DFT results

crystal & space group & system & method & result \\
\hline
ordered CaSn0.5Ge0.5Cl4 & P-1 & - & rVV10 & VRH shear modulus G 9.83 GPa; Hill Young's modulus EH 25.38 GPa; largest normal-mode wavenumber at the simulation cell's Brillouin-zone center 261.2 cm-1; Voigt-Reuss-Hill Poisson ratio ν_VRH 0.291 \\
vanadium sulfide (V2S3) & R-3c & pressurized to 6 GPa & PBEsol+DMFT & long-time d-shell moment in the paramagnet (maximum over sites) 0.571 μ_B; maximum equal-time d-shell moment 1.942 μ_B; QP mass enhancement 1.716 \\